Simulation summary

compound	space group	method	hole mass 2° off the c-axis [m0]	hole eff. mass (10° from a) [m0]	hole effective mass at 10° from the normal to the ac plane [m0]
C<sub>12</sub>H<sub>12</sub>N<sub>2</sub>O<sub>2</sub>S	P-1	r2SCAN+rVV10	3.7	6.6	26